Computed values

Crystal & Space group & Case & Functional & Remark & Electron affinity [eV] & experiment \\
\hline
Pt3S3TeSe2 & - & sheet & PBE & doubtful & 3.92 & - \\
HgSO4 & - & Ga substituting for Hg in a sheet, 1 in 4 & HSE06@PBE & doubtful & 5.62 & - \\
Ta2O5(010) & Pmmn & film thickness 19.5 Å & RPBE & - & 4.68 & Ta2O5 (phase not stated): electron affinity = 3.3 eV \\
hexagonal GaTe & - & isolated sheet, 3 ML & PBEsol+D3 & - & 4.21 & - \\